We ran DFT (PBE) on rhombohedral Na3BS3 (sodium orthothioborate) (R-3c) and found that its incompressibility is 28 GPa. We ran r²SCAN+rVV10 on monoclinic Cs2TaBr4F2 (C2/m) and found that its incompressibility is 12 GPa. When orthorhombic intermetallic RhZnPb (Pnma) is calculated with DFT (r2SCAN), the incompressibility is 113 GPa. We ran DFT (PBE) on tetragonal intermetallic Mg4Pd (P4/nbm) and found that its incompressibility is 41 GPa. We ran DFT (r2SCAN) on B2C2N (R-3m) and found that its incompressibility is 355 GPa. When monoclinic cobalt platinum oxide (CoPt3O4) (C2/m) is calculated with r²SCAN+U, the incompressibility is 182 GPa. When orthorhombic palladium silicide (Pd3Si) (Pnma) is calculated with DFT (PBE), the incompressibility is 161 GPa. We ran r²SCAN+rVV10 on tetragonal RbCuBrCl2 (I4/mcm) and found that its incompressibility is 24 GPa. When cubic palladium tin antimonide (Pd4SnSb12) (Im-3) is calculated with DFT (r2SCAN), the incompressibility is 78 GPa. We ran DFT (r2SCAN) on CsCl-type LiAg (Pm-3m) and found that its incompressibility is 47 GPa. When orthorhombic yttrium nickel silicide (YNiSi2) (Cmcm) is calculated with DFT (r2SCAN), the incompressibility is 131 GPa. When tetragonal lanthanum lutetium yttrium sulfide (LaLu2Y2S5) (I4/mmm) is calculated with DFT (r2SCAN), the incompressibility is 99 GPa. We ran DFT (r2SCAN) on rhombohedral intermetallic Ni3PtGa4 (R3) and found that its incompressibility is 169 GPa. We ran DFT (r2SCAN) on orthorhombic molybdenum rhenium boride (MoRe2B) (Cmcm) and found that its incompressibility is 361 GPa. We ran r²SCAN+rVV10 on Cs6InAs3 (P21/m) and found that its incompressibility is 18 GPa. We ran r²SCAN+rVV10 on cubic ruthenium zirconium silicide (Ru2ZrSi) (Fm-3m) and found that its incompressibility is 242 GPa. When triclinic sodium iron nitride (Na3Fe2N4) (P-1) is calculated with DFT (r2SCAN), the incompressibility is 55 GPa. When cubic CuIn5Se4S4 (F-43m) is calculated with r²SCAN+rVV10, the incompressibility is 74 GPa. When MgBe2P2 (P-3m1) is calculated with DFT (r2SCAN), the incompressibility is 94 GPa. When tetragonal cadmium gold indium telluride (Cd2AuInTe4) (I-42m) is calculated with r²SCAN+rVV10, the incompressibility is 47 GPa. When monoclinic thallium silver cadmium selenide (TlAgCdSe2) (P21/c) is calculated with r²SCAN+rVV10, the incompressibility is 41 GPa. When Tl2IBr (Fm-3m) is calculated with r²SCAN+rVV10, the incompressibility is 25 GPa. We ran DFT (PBE) on trigonal MgB2H2 (P-3m1) and found that its incompressibility is 124 GPa. When PbGd4Se3 (I4/mmm) is calculated with DFT (r2SCAN), the incompressibility is 70 GPa.